gaseous GaCl2(NEtMe), name: dichloro(ethylmethylamido)gallium
functional: ωB97M-V without VV10//ωB97X-D3(BJ)
μ: 2.72 D

gas-phase bond fission of PbH₃ yielding PbH₂ + H
functional: CCSD(T)//ωB97X-D3(BJ)
remark: not checked against measurements
bond dissociation energy D_0: 1.30 eV

amorphous-phase InGaZnO₄, In atom (with a share of the trapped electrons; neighbours O at 2.13, 2.26, 2.32, 2.33 and 2.60 Å; nearest metal In at 2.93 Å; 2.01 Å from the defect) at an O vacancy holding one H (charge -1; as H on metal; the missing O was bonded to 2 In, 1 Ga and 1 Zn; nearest metals In at 1.6 Å, In at 2.0 Å, Zn at 2.2 Å, Ga at 3.3 Å and Ga at 3.4 Å)
functional: LAK on r2SCAN geometries
remark: such values missed their lab check, which had only other elements; a learned potential made the glass; metals trap two of the electrons, and in HSE06 such forms are almost never as stable as charge +1
¹¹⁵In C_Q: -286 MHz
ηQ: 0.78

4H-carborundum [#186], P(Si)-Cᵢ pair, 4H polytype, charge +1, spin 1, on the hexagonal site of Si, about Cs symmetry, nucleus: C with 4 Si at 1.85 to 1.89 Å, 2.73 Å from the atom with the most spin, mean of 2 alike
functional: r2SCAN on HSE06 geometries
remark: in a test radical the isotropic part was over 25% off the all-electron value
isotropic ¹³C hyperfine coupling constant: 16.5 MHz
b(¹³C) (where A∥ = a + 2b): 2.03 MHz